Computed values

crystal, symmetry, case, theory, remark, electron band mass [m_0], measured
BaPb2Te2Se, Immm, -, LDA, -, 0.18, -
C7H6As2, P21, -, r2SCAN+D3(BJ), -, 1.31, -
GaAlSTeSe, P1, -1% biaxial strain in the (100) plane, rSCAN, -, 0.32, -
Zn5SeTe4, Cm, -, mBJ, -, 0.17, -
As2CaO8Ti, C2/m, -, WC, doubtful, 1.16, -
Cl6In2KY, R3, -, r²SCAN, doubtful, 0.99, -
C12H10Cl2CdN2O4, P-1, -, rVV10, -, 5.72, -
KN2Nb, Fd-3m, -, PBEsol, -, 0.45, -
decane, P-1, at 1.5 GPa, BEEF-vdW, -, 0.86, -
BeMg2Te5Zn2, I-4m2, -, r²SCAN, -, 0.20, -
YCoZn4, F-43m, at 2.5 GPa, rSCAN, doubtful: the gap is so narrow that the bands may be inverted, 0.76, -
C5H5ClIAs, P21/m, at 2 GPa, TASK, doubtful, 1.44, -
Be2CuGaTe4, I-42m, -, r²SCAN, -, 0.34, -
ordered Sr2Mg0.5Zn0.5Sb2, Cm, "(001) biaxial strain, ε = -1.5%", PBEsol, -, 0.28, -
CsNaS2Zn, C2/c, -, HSE06, -, 0.27, -
H6Rb2Si, Fm-3m, -, TASK, -, 0.47, -
PtS4Sn, P-3m1, -, r2SCAN+D3(BJ), -, 0.61, -
BeCuGaSe3, Cc, +1% biaxial strain in the (001) plane, PBEsol, -, 0.11, -
O8V2W, Cmm2, "(001) biaxial strain, ε = +1%", PBEsol, -, 0.76, -
O8SiZr3, I-42m, -, vdW-DF, doubtful, 1.68, -
KNaRbSb, P-3m1, -, r²SCAN, -, 0.16, -
Cl3Si, R-3, "-2.4% equibiaxial strain in (0001), other strain components zero", HLE17, -, 2.15, -
AgAl2CuS3Te, Pm, -, LDA, doubtful: the gap is so narrow that the bands may be inverted, 0.18, -
moganite (SiO2), C2/c, +3% uniaxial strain along [100], r²SCAN, -, 0.50, "SiO2 (amorphous): electron mass = 0.5 m_e (film, tunnelling effective mass, thermally grown thin oxide, Fowler-Nordheim tunnelling)"